Calculated properties

* Be2MnCo in Fm-3m, Ru substituting for Co, 1 in 8: LDA (remark: doubtful: it includes the strain energy of another functional's geometry) substitutional energy 0.56 eV
* WSiC2 in P3m1: PBEsol unit cell dimension a 3.080 Å, lattice parameter c 11.09 Å, mass per unit volume 8.597 g/cc, avg. NN distance rNN 1.921 Å, smallest interatomic separation 1.877 Å